First-principles data

Q: What does DFT-LDA give for HfPtPd2 (space group P4/mmm)?
A: The formation energy per atom is -1.02 eV/atom.

Q: What does PET-OMat-S (machine-learned potential) give for Cd<sub>3</sub>HgSn<sub>4</sub>S<sub>4</sub> (cadmium mercury tin sulfide) (space group Cm, no. 8)?
A: The formation energy per atom is -0.20 eV/atom.

Task: estimate the GGA-PBEsol result for Cu2ZnSiSe4 (space group Pmn21).
Answer: formation energy per atom -0.38 eV/atom

Task: estimate the PET-OMAD-S (machine-learned potential) result for intermetallic Hf<sub>2</sub>TaMo<sub>3</sub> (space group Cmm2, no. 35).
Answer: formation energy per atom 0.05 eV/atom

Task: estimate the MACE-MPA-0 (machine-learned potential) result for D019 Mn<sub>3</sub>Sn.
Answer: formation energy per atom 0.09 eV/atom

Task: estimate the GGA-PBEsol result for intermetallic NbAu<sub>2</sub> (space group P6/mmm, no. 191).
Answer: formation energy per atom -0.21 eV/atom

Task: estimate the r2SCAN meta-GGA result for intermetallic Co<sub>3</sub>Ag<sub>2</sub>Ni<sub>3</sub> (space group P3m1, no. 156).
Answer: formation energy per atom 0.18 eV/atom

Q: What does HSE06 hybrid DFT give for CaZnGeS<sub>4</sub> (space group I-4, no. 82)?
A: The formation energy per atom is -1.05 eV/atom.